DFT results

Task: estimate the DFT-PBEsol result for rock-salt SrSe in Fm-3m.
Answer: calculated smallest direct gap 2.663 eV
Experiment gives it a smallest direct gap of 4.47 eV (NaCl structure, 2 K, at X).

Q: What does GLLB-SC give for Ge4SSe3 in Pm (+2% uniaxial strain along [100])?
A: The calculated smallest direct gap is 1.639 eV.

Task: estimate the DFT-r2SCAN result for B4 magnesia.
Answer: calculated smallest direct gap 4.219 eV
Measurements on MgO (magnesia, Fm-3m) find a band gap of 7.8 eV.

Q: What does DFT-PBE give for rhombohedral hafnium orthosilicate (HfSiO₄) in #166 (lattice parameters set to GeSiO₄ values)?
A: The calculated smallest direct gap is 3.685 eV.

Q: What does HSE06@PBE give for InGaAlN3 in Cmc21 (+1.5% biaxial strain in the (010) plane, other dimensions held)?
A: The calculated smallest direct gap is 2.425 eV.

Task: estimate the HSE06@PBE result for pyrite-type HAlO₂.
Answer: calculated smallest direct gap 7.409 eV

Q: What does DFT-PBEsol give for monoclinic ordered In₀.₅Ga₀.₅P in #8 (uniaxial strain ∥ [100]: +1.5%, transverse dimensions constant)?
A: The calculated smallest direct gap is 0.609 eV.
When unstrained In0.5Ga0.5P (alloy, F-43m) is measured, the band gap is 1.85 eV (direct).

Q: What does PBE0 give for cubic perovskite barium titanium oxide (applied [110]–[001] shear of +2.25%)?
A: The calculated smallest direct gap is 3.897 eV.
When unstrained BaTiO3 (Pm-3m) is measured, the band gap is 3.41 eV (thermal gap from high-temperature equilibrium conductivity (above 600 C), conductivity minimum vs PO2).

Q: What does PW91 give for CuPt-ordered GaP₀.₅As₀.₅ in #160?
A: The calculated smallest direct gap is 0.665 eV.
Experiment gives GaP0.5As0.5 (alloy, F-43m) a smallest direct gap of 2.04 eV (polycrystal, 1e+17 carriers per cm³, 300 K, electroreflectance).

Task: estimate the GW (G0W0 from PBEsol) result for monoclinic ordered Al₀.₅Sc₀.₂₅In₀.₂₅N in #10 (uniaxially strained by +2.4% along [001]).
Answer: calculated smallest direct gap 3.029 eV

Task: estimate the r2SCAN+rVV10 result for TiSiC2 in P3m1.
Answer: calculated smallest direct gap 1.213 eV

Task: estimate the r2SCAN+rVV10 result for YSc2N3 in P-3m1.
Answer: calculated smallest direct gap 1.127 eV

Q: What does DFT-PBE give for Ba2SrHf3O9 in P4mm (on the lattice of Ba2SrTi3O9)?
A: The calculated smallest direct gap is 3.682 eV.

Task: estimate the PBE+D3(BJ) result for trigonal ordered AlP₀.₅As₀.₅ in #156 (under an applied pressure of 0.5 GPa).
Answer: calculated smallest direct gap 1.800 eV

Q: What does DFT-PBEsol give for rhombohedral Mn₂PI in #166?
A: The calculated smallest direct gap is 0.721 eV.

Q: What does HSE06+D3(BJ) give for rhombohedral InGaO₃ in #148 (uniaxially strained by -0.8% along [0001])?
A: The calculated smallest direct gap is 3.642 eV.
Experiment gives unstrained InGaO3 (β-Ga2O3 type, C2/m) a band gap of 3.3 eV (approximate).